We ran HSE06@PBE on Nb2O5 [I4/mmm] (at 5 GPa) and found that its calculated band gap is 2.98 eV. Experimentally, Nb2O5 (phase not stated) at ambient pressure has a band gap of 3.4 eV (approximate).

We ran PBE+D3(BJ) on monoclinic Ga₃AlP₂As₂ [Cm] (+1.5% [001] uniaxial strain, lateral dimensions fixed) and found that its energy relative to the unstrained cell is 2.245 meV/atom and its uniaxial stress, positive in tension is 2.153 GPa.

We ran DFT (LDA) on trigonal GeTiO₄ [P3̄m1] and found that its calculated smallest direct gap is 3.017 eV.

We ran PET-MAD-S 1.6 (machine-learned potential) on Si2CGe [Cm] and found that its energy of formation is 0.30 eV per atom.